PNO in Cc, no. 9, +3% biaxial strain in the (001) plane | HSE06+BSE | binding energy of the first direct exciton 1.506 eV | lowest bright exciton energy 5.758 eV | index of refraction at 589 nm (excitons included) 1.858
WBaAs₃ in C2/m, no. 12, at 4.5 GPa | r²SCAN | lowest optical-branch frequency at the BZ center (negative for an imaginary mode) 53.04 1/cm
half-Heusler TiPtGe in F-43m, +1% uniaxial strain along [001] | PET-OMat-S (machine-learned potential) (remark: without LO-TO splitting) | top zone-centre optical mode 234 1/cm
PtBa₂Si in R3m, no. 160 | r²SCAN | resistivity ρ at 300 K 71 μΩ·cm
AgIn₂Sc₃Se₈ in R3m, no. 160 | PBEsol | second-order elastic constant C44 13.31 GPa | νH 0.371 | polycrystalline P-wave velocity 4.012 km s⁻¹ | isotropic aggregate VS 1.818 km s⁻¹ | Debye temperature from elastic constants 208.7 K
Sn₄Ge₇Si in P3m1, no. 156, -3% biaxial strain in the (0001) plane, other dimensions held | GAM (remark: doubtful) | density of states within about 0.4 eV of the Fermi energy 0.163 states/eV per atom
CuAg3 in Pm-3m, on the lattice of PdAg3 | r²SCAN (remark: doubtful) | mean Fermi speed 10.21 10⁵ m/s
Cd4BeSe2Te3 in Imm2 | BEEF-vdW | volume 31 Å^3/atom
In₃Ni₂RuMg₃ in P6̄2m, no. 189 | r²SCAN+rVV10 | volume 17 Å^3/atom
Mo₃TiC₂Sn₂ in P3m1, no. 156 | HSE06 | computed band gap Eg 0.0 eV
CaSrS₂O₈ in R3̄, no. 148 | SevenNet-0 (machine-learned potential) | bulk modulus K 52 GPa
Cd₄BeS₄Se in R3m, no. 160 | MACE-MPA-0 (machine-learned potential) | volume 25 Å^3/atom
NbTa₂N₃ in P6̄2c, no. 190 | HSE06 (remark: doubtful: it includes the strain energy of another functional's geometry) | ΔEf -1.3 eV/atom
ZnMg₃O₄ in P6̄m2, no. 187, +0.75% biaxial strain in the (0001) plane | r²SCAN | unit-cell parameter a 3.503 Å | lattice constant c 8.395 Å | theoretical density 3.766 g/cm³ | ⟨dNN⟩ 2.022 Å | shortest center-to-vertex distance in the Mg coordination polyhedron 2.022 Å | distance from magnesium to the furthest atom in its first coordination sphere 2.099 Å
Zn₆S₅Te in Cm, no. 8, +1% uniaxial strain along [010] | PBEsol | lowest optical-branch frequency at the BZ center (negative for an imaginary mode) 45.55 1/cm
In₄AuAg in P4/mmm, no. 123 | HSE06 | density of states within about 0.2 eV of the Fermi energy 0.319 states/eV per atom
RbNaNb2O6 in Pm, on the lattice of KNaNb2O6 | r²SCAN (remark: without LO-TO splitting) | top zone-centre optical mode 867 1/cm
Zr2InN in P63/mmc | PBEsol (remark: without LO-TO splitting) | top zone-centre optical mode 527 1/cm
Hg₄PbSe₂Te₃ in R3m, no. 160 | GAM | ΔEf -0.1 eV/atom
TlBr₂I in C2/m, no. 12 | rVV10 | volume 36 Å^3/atom
WAl₂O₆ in P3̄1m, no. 162, -3.6% biaxial strain in the (0001) plane | r²SCAN | computed band gap Eg 3.1 eV
Sc₄Ba₄AsP₃ in I4mm, no. 107 | MACE-MPA-0 (machine-learned potential) | ΔEf -1.0 eV/atom
Ag₈Au₃Cu in C2/m, no. 12 | r²SCAN+D3(BJ)+SOC (remark: doubtful: the cell and its end members may not have kept one structure) | enthalpy of mixing ΔH_mix from the Immm end members AuAg₂ and CuAg₂ 7.629 meV/atom
AlHf₂C in R3m, no. 160 | r²SCAN-L | density of states within about 0.2 eV of the Fermi energy 0.292 states/eV per atom | mean Fermi speed 5.382 10⁵ m/s
SrLa2S2H4 in I4/mmm | M06-2X | computed band gap Eg 4.1 eV
Ag2CdHfS2Te2 in Fmm2 | r²SCAN | theoretical density 5.975 g/cm³ | ⟨dNN⟩ 2.549 Å | unit-cell parameter a 8.523 Å | cell length b 8.865 Å | lattice constant c 12.15 Å | average distance from the Hf site to its 2 nearest neighbors 2.408 Å
AlIn₂P₂As in I4̄m2, no. 119, at 1 GPa | r²SCAN | change in cell volume -1.345 %
RuNbC in P3m1, no. 156 | LDA | volume 12 Å^3/atom
Ga₃InTe₃S in P3m1, no. 156, at 1 GPa | rVV10 (remark: without LO-TO splitting) | top zone-centre optical mode 275 1/cm
Al₃NP₂ in P3m1, no. 156, -2% biaxial strain in the (0001) plane | HSE06 | computed band gap Eg 0.8 eV
MoTa₄Ti in C2/m, no. 12, +0.75% uniaxial strain along [100] | EAM (force field) | volume 18 Å^3/atom
Ga₂Ni₂ScLa in P3̄m1, no. 164, on the lattice of LaScNi2Sn2 | r²SCAN | average distance from the Ga site to its 10 nearest neighbors 2.933 Å